With DFT (PBEsol), we obtain for orthorhombic Hf$_{3}$MoN$_{4}$ in Pmn2$_{1}$ a density of states within about 0.4 eV of the Fermi energy of 0.383 states/eV per atom.
Calculations on cubic Hf$_{3}$N$_{4}$Ti in Pm$\bar{3}$m with DFT (PBEsol) yield a density of states within about 0.4 eV of the Fermi energy of 0.354 states/eV per atom.
Calculations on trigonal MoSe$_{2}$TaTe$_{2}$ in P3m1 (with +1.2% equibiaxial strain applied parallel to (0001)) with LDA (VWN) yield a density of states within about 0.4 eV of the Fermi energy of 0.420 states/eV per atom.
With DFT (PBEsol), we obtain for a substitutional scandium impurity at the calcium site (Sc$_{Ca}$) in hR6-calcium disilicide (25% Sc substitution) a density of states within about 0.4 eV of the Fermi energy of 0.275 states/eV per atom.
Calculations on monoclinic C$_{4}$GeSi$_{5}$ in Cm with DFT (PBEsol) yield a density of states within about 0.4 eV of the Fermi energy of 0.096 states/eV per atom.
With DFT (LDA), we obtain for neutral antisite silicon on the niobium sublattice (Si$_{Nb}$) in orthorhombic C$_{2}$NbSi$_{2}$Ti$_{3}$ in Pmm2 (32 atoms per supercell) a density of states within about 0.4 eV of the Fermi energy of 0.576 states/eV per atom.
Calculations on a neutral missing carbon atom (V$_{C}$) (site 3 of 3) in rhombohedral C$_{5}$Ti$_{8}$ in R$\bar{3}$m (26 atoms per supercell) with DFT (PBE) yield a density of states within about 0.4 eV of the Fermi energy of 0.598 states/eV per atom.
With DFT (PBEsol), we obtain for a neutral Ga vacancy in Li4Au2GaAs in R3m (32-atom cell) a density of states within about 0.4 eV of the Fermi energy of 0.225 states/eV per atom.
With rVV10, we obtain for alpha-tin monoxide (with -0.75% equibiaxial strain applied parallel to (001)) a density of states within about 0.4 eV of the Fermi energy of 0.044 states/eV per atom.
Calculations on neutral antisite indium on the titanium sublattice (In$_{Ti}$) (next to 2 Ag, 4 In and 8 Ti) in tetragonal AgInTi$_{2}$ in P4mm (32 atoms per supercell) with DFT (LDA) yield a density of states within about 0.4 eV of the Fermi energy of 0.885 states/eV per atom.
With DFT (PBEsol), we obtain for a neutral C vacancy (site 1 of 5) in Al4HfZrC5 in R3m (33-atom cell) a density of states within about 0.4 eV of the Fermi energy of 0.156 states/eV per atom.
With DFT (PBEsol), we obtain for a two-dimensional crystal of NTe$_{2}$TiZr a density of states within about 0.4 eV of the Fermi energy of 0.452 states/eV per atom.
Calculations on a substitutional aluminum impurity at the nickel site (Al$_{Ni}$) in tetragonal FeNiPt$_{2}$ in P4/mmm (25% Al substitution) with DFT (PBE) yield a density of states within about 0.4 eV of the Fermi energy of 0.990 states/eV per atom, a spin polarisation in the vicinity of the Fermi level of -32.09 %, a total magnetic moment per cell of 15.53 μB and a maximum spin magnetic moment on a single atom of 2.970 μB.
With revTPSS, we obtain for In2GaTe2Se in P3m1 a density of states within about 0.4 eV of the Fermi energy of 0.381 states/eV per atom.
With DFT (PBEsol), we obtain for cubic Ca$_{3}$NbO$_{4}$ in Pm$\bar{3}$m (remark: doubtful) a density of states within about 0.4 eV of the Fermi energy of 0.381 states/eV per atom.
Calculations on a neutral Si vacancy (site 3 of 5) in SnSi5C4Ge2 in P3m1 (36-atom cell) with DFT (PBE) yield a density of states within about 0.4 eV of the Fermi energy of 0.118 states/eV per atom.